gaseous SiF(NMe2)3, name: tris(dimethylamino)fluorosilane | binary-encounter-Bethe (BEB) theory on G0W0 levels//ωB97X-D3(BJ) (remark: not checked against measurements) | electron-impact ionization rate coefficient (Maxwellian electrons, kT = 2 eV): 8.3e-16 m³/s | electron-impact ionization rate coefficient (Maxwellian electrons, kT = 3 eV): 6e-15 m³/s | electron-impact ionization rate coefficient (Maxwellian electrons, kT = 5 eV): 3.7e-14 m³/s | electron-impact ionization rate coefficient (Maxwellian electrons, kT = 10 eV): 2e-13 m³/s
gaseous Sc(SH), name: (sulfanyl)scandium | binary-encounter-Bethe (BEB) theory on G0W0 levels//ωB97X-D3(BJ) (remark: not checked against measurements; a ground state's spin is unsure; spin-contaminated) | electron-impact ionization rate coefficient (Maxwellian electrons, kT = 2 eV): 1.8e-15 m³/s | electron-impact ionization rate coefficient (Maxwellian electrons, kT = 3 eV): 7.9e-15 m³/s | electron-impact ionization rate coefficient (Maxwellian electrons, kT = 5 eV): 3.1e-14 m³/s | electron-impact ionization rate coefficient (Maxwellian electrons, kT = 10 eV): 1.1e-13 m³/s
gaseous MoO2(NH2), name: amidodioxomolybdenum | binary-encounter-Bethe (BEB) theory on G0W0 levels//ωB97X-D3(BJ) (remark: not checked against measurements) | electron-impact ionization rate coefficient (Maxwellian electrons, kT = 2 eV): 2.4e-16 m³/s | electron-impact ionization rate coefficient (Maxwellian electrons, kT = 3 eV): 2e-15 m³/s | electron-impact ionization rate coefficient (Maxwellian electrons, kT = 5 eV): 1.3e-14 m³/s | electron-impact ionization rate coefficient (Maxwellian electrons, kT = 10 eV): 6.9e-14 m³/s
gaseous LaCl3(NCMe), name: (acetonitrile)trichlorolanthanum | binary-encounter-Bethe (BEB) theory on G0W0 levels//ωB97X-D3(BJ) (remark: not checked against measurements) | electron-impact ionization rate coefficient (Maxwellian electrons, kT = 2 eV): 6.7e-16 m³/s | electron-impact ionization rate coefficient (Maxwellian electrons, kT = 3 eV): 5.5e-15 m³/s | electron-impact ionization rate coefficient (Maxwellian electrons, kT = 5 eV): 3.5e-14 m³/s | electron-impact ionization rate coefficient (Maxwellian electrons, kT = 10 eV): 1.7e-13 m³/s
gaseous PGMEA, name: 1-methoxy-2-propyl acetate | binary-encounter-Bethe (BEB) theory on G0W0 levels//ωB97X-D3(BJ) (remark: not checked against measurements) | electron-impact ionization rate coefficient (Maxwellian electrons, kT = 2 eV): 2.7e-16 m³/s | electron-impact ionization rate coefficient (Maxwellian electrons, kT = 3 eV): 2.7e-15 m³/s | electron-impact ionization rate coefficient (Maxwellian electrons, kT = 5 eV): 2.1e-14 m³/s | electron-impact ionization rate coefficient (Maxwellian electrons, kT = 10 eV): 1.2e-13 m³/s
gaseous TaBr2, name: tantalum dibromide | binary-encounter-Bethe (BEB) theory on Hartree-Fock orbitals with an ωB97M-V threshold (remark: not checked against measurements; a ground state's spin is unsure) | electron-impact ionization rate coefficient (Maxwellian electrons, kT = 2 eV): 7.3e-16 m³/s | electron-impact ionization rate coefficient (Maxwellian electrons, kT = 3 eV): 4.8e-15 m³/s | electron-impact ionization rate coefficient (Maxwellian electrons, kT = 5 eV): 2.6e-14 m³/s
gaseous SnMe(NH2)3, name: triamido(methyl)tin | binary-encounter-Bethe (BEB) theory on G0W0 levels//ωB97X-D3(BJ) (remark: not checked against measurements) | electron-impact ionization rate coefficient (Maxwellian electrons, kT = 2 eV): 5e-16 m³/s | electron-impact ionization rate coefficient (Maxwellian electrons, kT = 3 eV): 3.8e-15 m³/s | electron-impact ionization rate coefficient (Maxwellian electrons, kT = 5 eV): 2.3e-14 m³/s | electron-impact ionization rate coefficient (Maxwellian electrons, kT = 10 eV): 1.1e-13 m³/s
gaseous NbOCl3, name: trichlorooxoniobium | binary-encounter-Bethe (BEB) theory on Hartree-Fock orbitals with an ωB97M-V threshold (remark: not checked against measurements) | electron-impact ionization rate coefficient (Maxwellian electrons, kT = 2 eV): 1.3e-16 m³/s
gaseous Cd(OH), name: hydroxocadmium | binary-encounter-Bethe (BEB) theory on G0W0 levels//ωB97X-D3(BJ) (remark: not checked against measurements) | electron-impact ionization rate coefficient (Maxwellian electrons, kT = 2 eV): 3.4e-16 m³/s | electron-impact ionization rate coefficient (Maxwellian electrons, kT = 3 eV): 2.1e-15 m³/s | electron-impact ionization rate coefficient (Maxwellian electrons, kT = 5 eV): 1.1e-14 m³/s | electron-impact ionization rate coefficient (Maxwellian electrons, kT = 10 eV): 5.2e-14 m³/s
gaseous CrO2Br2, name: dibromodioxochromium | binary-encounter-Bethe (BEB) theory on G0W0 levels//ωB97X-D3(BJ) (remark: not checked against measurements) | electron-impact ionization rate coefficient (Maxwellian electrons, kT = 2 eV): 2.7e-16 m³/s | electron-impact ionization rate coefficient (Maxwellian electrons, kT = 3 eV): 2.5e-15 m³/s | electron-impact ionization rate coefficient (Maxwellian electrons, kT = 5 eV): 1.8e-14 m³/s | electron-impact ionization rate coefficient (Maxwellian electrons, kT = 10 eV): 9.6e-14 m³/s
gaseous LaO, name: lanthanum monoxide | binary-encounter-Bethe (BEB) theory on G0W0 levels//ωB97X-D3(BJ) (remark: not checked against measurements) | electron-impact ionization rate coefficient (Maxwellian electrons, kT = 2 eV): 3.3e-15 m³/s | electron-impact ionization rate coefficient (Maxwellian electrons, kT = 3 eV): 1.1e-14 m³/s | electron-impact ionization rate coefficient (Maxwellian electrons, kT = 5 eV): 3.6e-14 m³/s | electron-impact ionization rate coefficient (Maxwellian electrons, kT = 10 eV): 1.1e-13 m³/s
gaseous AlH(NEtMe2), name: (ethyldimethylamine)hydridoaluminium | binary-encounter-Bethe (BEB) theory on G0W0 levels//ωB97X-D3(BJ) (remark: not checked against measurements) | electron-impact ionization rate coefficient (Maxwellian electrons, kT = 2 eV): 2.4e-15 m³/s | electron-impact ionization rate coefficient (Maxwellian electrons, kT = 3 eV): 1e-14 m³/s | electron-impact ionization rate coefficient (Maxwellian electrons, kT = 5 eV): 4.3e-14 m³/s | electron-impact ionization rate coefficient (Maxwellian electrons, kT = 10 eV): 1.6e-13 m³/s
gaseous BMe3(thf), name: trimethyl(tetrahydrofuran)boron | binary-encounter-Bethe (BEB) theory on G0W0 levels//ωB97X-D3(BJ) (remark: not checked against measurements) | electron-impact ionization rate coefficient (Maxwellian electrons, kT = 2 eV): 4.7e-16 m³/s | electron-impact ionization rate coefficient (Maxwellian electrons, kT = 3 eV): 4.3e-15 m³/s | electron-impact ionization rate coefficient (Maxwellian electrons, kT = 5 eV): 3e-14 m³/s | electron-impact ionization rate coefficient (Maxwellian electrons, kT = 10 eV): 1.7e-13 m³/s
gaseous Nb(NtBu)H, name: (tert-butylimido)hydridoniobium | binary-encounter-Bethe (BEB) theory on G0W0 levels//ωB97X-D3(BJ) (remark: not checked against measurements) | electron-impact ionization rate coefficient (Maxwellian electrons, kT = 2 eV): 1.6e-15 m³/s | electron-impact ionization rate coefficient (Maxwellian electrons, kT = 3 eV): 8.6e-15 m³/s | electron-impact ionization rate coefficient (Maxwellian electrons, kT = 5 eV): 4.2e-14 m³/s | electron-impact ionization rate coefficient (Maxwellian electrons, kT = 10 eV): 1.8e-13 m³/s
gaseous WS3, name: tungsten trisulfide | binary-encounter-Bethe (BEB) theory on G0W0 levels//ωB97X-D3(BJ) (remark: not checked against measurements) | electron-impact ionization rate coefficient (Maxwellian electrons, kT = 2 eV): 8.7e-16 m³/s | electron-impact ionization rate coefficient (Maxwellian electrons, kT = 3 eV): 6.3e-15 m³/s | electron-impact ionization rate coefficient (Maxwellian electrons, kT = 5 eV): 3.5e-14 m³/s | electron-impact ionization rate coefficient (Maxwellian electrons, kT = 10 eV): 1.5e-13 m³/s
gaseous FeCp(SiH3)(CO)2, name: dicarbonyl(cyclopentadienyl)(silyl)iron | binary-encounter-Bethe (BEB) theory on G0W0 levels//ωB97X-D3(BJ) (remark: not checked against measurements) | electron-impact ionization rate coefficient (Maxwellian electrons, kT = 2 eV): 7.4e-16 m³/s | electron-impact ionization rate coefficient (Maxwellian electrons, kT = 3 eV): 5.3e-15 m³/s | electron-impact ionization rate coefficient (Maxwellian electrons, kT = 5 eV): 3.2e-14 m³/s | electron-impact ionization rate coefficient (Maxwellian electrons, kT = 10 eV): 1.7e-13 m³/s
gaseous HfO(OH)2, name: dihydroxooxohafnium | binary-encounter-Bethe (BEB) theory on G0W0 levels//ωB97X-D3(BJ) (remark: not checked against measurements) | electron-impact ionization rate coefficient (Maxwellian electrons, kT = 2 eV): 2.5e-16 m³/s | electron-impact ionization rate coefficient (Maxwellian electrons, kT = 3 eV): 2.2e-15 m³/s | electron-impact ionization rate coefficient (Maxwellian electrons, kT = 5 eV): 1.4e-14 m³/s | electron-impact ionization rate coefficient (Maxwellian electrons, kT = 10 eV): 7.2e-14 m³/s
gaseous Fe(O2CH), name: (formato)iron | binary-encounter-Bethe (BEB) theory on G0W0 levels//ωB97X-D3(BJ) (remark: not checked against measurements; a ground state's spin is unsure) | electron-impact ionization rate coefficient (Maxwellian electrons, kT = 2 eV): 4.4e-16 m³/s | electron-impact ionization rate coefficient (Maxwellian electrons, kT = 3 eV): 2.5e-15 m³/s | electron-impact ionization rate coefficient (Maxwellian electrons, kT = 5 eV): 1.3e-14 m³/s | electron-impact ionization rate coefficient (Maxwellian electrons, kT = 10 eV): 6e-14 m³/s
gaseous SnF(NH2)3, name: triamidofluorotin | binary-encounter-Bethe (BEB) theory on G0W0 levels//ωB97X-D3(BJ) (remark: not checked against measurements) | electron-impact ionization rate coefficient (Maxwellian electrons, kT = 2 eV): 2.6e-16 m³/s | electron-impact ionization rate coefficient (Maxwellian electrons, kT = 3 eV): 2.2e-15 m³/s | electron-impact ionization rate coefficient (Maxwellian electrons, kT = 5 eV): 1.5e-14 m³/s | electron-impact ionization rate coefficient (Maxwellian electrons, kT = 10 eV): 8.2e-14 m³/s
gaseous Si(O)HBr, name: bromohydridooxosilicon | binary-encounter-Bethe (BEB) theory on G0W0 levels//ωB97X-D3(BJ) (remark: not checked against measurements) | electron-impact ionization rate coefficient (Maxwellian electrons, kT = 2 eV): 1.5e-16 m³/s | electron-impact ionization rate coefficient (Maxwellian electrons, kT = 3 eV): 1.5e-15 m³/s | electron-impact ionization rate coefficient (Maxwellian electrons, kT = 5 eV): 1.1e-14 m³/s | electron-impact ionization rate coefficient (Maxwellian electrons, kT = 10 eV): 6.1e-14 m³/s
gaseous AlBr3(SMe2), name: tribromo(dimethyl sulfide)aluminium | binary-encounter-Bethe (BEB) theory on G0W0 levels//ωB97X-D3(BJ) (remark: not checked against measurements) | electron-impact ionization rate coefficient (Maxwellian electrons, kT = 2 eV): 8.1e-16 m³/s | electron-impact ionization rate coefficient (Maxwellian electrons, kT = 3 eV): 6.6e-15 m³/s | electron-impact ionization rate coefficient (Maxwellian electrons, kT = 5 eV): 4.2e-14 m³/s | electron-impact ionization rate coefficient (Maxwellian electrons, kT = 10 eV): 2e-13 m³/s
gaseous Zn(iPr), name: isopropylzinc | binary-encounter-Bethe (BEB) theory on G0W0 levels//ωB97X-D3(BJ) (remark: not checked against measurements) | electron-impact ionization rate coefficient (Maxwellian electrons, kT = 2 eV): 8e-16 m³/s | electron-impact ionization rate coefficient (Maxwellian electrons, kT = 3 eV): 4.3e-15 m³/s | electron-impact ionization rate coefficient (Maxwellian electrons, kT = 5 eV): 2.2e-14 m³/s | electron-impact ionization rate coefficient (Maxwellian electrons, kT = 10 eV): 9.6e-14 m³/s
gaseous MgH(OEt), name: ethoxohydridomagnesium | binary-encounter-Bethe (BEB) theory on Hartree-Fock orbitals with an ωB97M-V threshold (remark: not checked against measurements) | electron-impact ionization rate coefficient (Maxwellian electrons, kT = 2 eV): 2.8e-16 m³/s | electron-impact ionization rate coefficient (Maxwellian electrons, kT = 3 eV): 2.3e-15 m³/s | electron-impact ionization rate coefficient (Maxwellian electrons, kT = 5 eV): 1.4e-14 m³/s | electron-impact ionization rate coefficient (Maxwellian electrons, kT = 10 eV): 7.3e-14 m³/s
gaseous NbF4(NHtBu), name: (tert-butylamido)tetrafluoroniobium | binary-encounter-Bethe (BEB) theory on G0W0 levels//ωB97X-D3(BJ) (remark: not checked against measurements) | electron-impact ionization rate coefficient (Maxwellian electrons, kT = 2 eV): 1.9e-16 m³/s | electron-impact ionization rate coefficient (Maxwellian electrons, kT = 3 eV): 2.1e-15 m³/s | electron-impact ionization rate coefficient (Maxwellian electrons, kT = 5 eV): 1.8e-14 m³/s | electron-impact ionization rate coefficient (Maxwellian electrons, kT = 10 eV): 1.2e-13 m³/s